Computed values

## SnGeS$_2$SeTe in #1
TM results
density of states N(E) averaged over approximately E$_F$ ± 0.4 eV: 0.156 states/eV per atom

## AlAg$_2$Ti$_3$ in #123
HSE06 results
remark: doubtful: the cells may be in different spin or electronic states, so their differences needn't come from the stated change
density of states N(E) averaged over approximately E$_F$ ± 0.4 eV: 0.543 states/eV per atom

## Hf$_2$CN in #141
PBEsol results
density of states N(E) averaged over approximately E$_F$ ± 0.4 eV: 0.218 states/eV per atom

## YbCd in Pm-3m
PBEsol results
density of states N(E) averaged over approximately E$_F$ ± 0.4 eV: 5.593 states/eV per atom

## cubic Laves phase Cr$_2$Nb, In dopant on a Cr site (In$_{\mathrm{Cr}}$), 1 out of 16
HISS results
density of states N(E) averaged over approximately E$_F$ ± 0.4 eV: 0.482 states/eV per atom

## SrZn3Ga9 in P-1, neutral Ga vacancy (next to 8 Ga, 2 Sr and 2 Zn), 26-atom cell
HSE06 results
density of states N(E) averaged over approximately E$_F$ ± 0.4 eV: 0.311 states/eV per atom

## Ni$_4$IrLa$_2$Sb$_3$ in #115, Sn dopant on a Sb site (Sn$_{\mathrm{Sb}}$) (4-fold site), doped with 8.33% tin
PBEsol results
density of states N(E) averaged over approximately E$_F$ ± 0.4 eV: 0.878 states/eV per atom

## Al$_3$Ru$_6$NbTi$_2$ in #12, neutral vacant Ru site (Va$_{\mathrm{Ru}}$) (next to 4 Al, 2 Nb and 2 Ti), supercell size: 24 atoms
PBEsol results
density of states N(E) averaged over approximately E$_F$ ± 0.4 eV: 0.668 states/eV per atom

## RhNb$_4$ in #166, neutral C at an interstitial site (C$_{\mathrm{i}}$), supercell size: 35 atoms
PBEsol results
density of states N(E) averaged over approximately E$_F$ ± 0.4 eV: 0.876 states/eV per atom

## SnCo$_2$Mn in #225, Li dopant on a Sn site (Li$_{\mathrm{Sn}}$), 1 out of 8
r2SCAN results
density of states N(E) averaged over approximately E$_F$ ± 0.4 eV: 0.704 states/eV per atom
spin polarization near the Fermi level: -20.00 %
M$_{tot}$ per cell: 42.06 Bohr magnetons
highest spin moment of any atom: 3.489 Bohr magnetons

## Ta2AlC MAX phase in P63/mmc, In substituting for Ta, 1 in 16
HSE06 results
density of states N(E) averaged over approximately E$_F$ ± 0.4 eV: 0.234 states/eV per atom

## Rh$_2$UB$_2$C in #139, La dopant on a U site (La$_{\mathrm{U}}$), doped with 11.1% lanthanum
r2SCAN results
density of states N(E) averaged over approximately E$_F$ ± 0.4 eV: 0.472 states/eV per atom
spin polarization near the Fermi level: 57.06 %
M$_{tot}$ per cell: 17.1 Bohr magnetons
highest spin moment of any atom: 2.072 Bohr magnetons